Compound; Symmetry; System; Method; Remark; Result
monoclinic HfO2; No. 14; point defect Co_i, charge 0, spin 1/2, about C1 symmetry, nucleus: O with 1 Co at 1.98 Å and 4 Hf at 2.17 to 2.32 Å, 1.98 Å from the atom with the most spin; r2SCAN on HSE06 geometries; in a test radical the isotropic part was over 25% off the all-electron value; "Fermi contact hyperfine coupling a_iso of ¹⁷O -10.7 MHz; A_dip(¹⁷O) (A∥ = A_iso + 2A_dip) -1.19 MHz"
α-quartz SiO2; No. 154; C_Si-N_O complex, charge 0, spin 1/2, about C1 symmetry, nucleus: O with 2 Si at 1.61 Å, 2.74 Å from the atom with the most spin; HSE06; -; "Fermi contact hyperfine coupling a_iso of ¹⁷O -3.41 MHz; A_dip(¹⁷O) (A∥ = A_iso + 2A_dip) -5.12 MHz; C_Q(¹⁷O) -5.46 MHz; EFG asymmetry (V_xx − V_yy)/V_zz 0.29; spin density integrated over the atom's Voronoi cell 0.027 electrons; integrated s spin density inside the atomic PAW sphere 0.001 electrons"